DFT results

r²SCAN+D4 predicts that GaGeH3CO3 [#163] has a G-modulus of 20 GPa and an elastic modulus (E) of 50 GPa.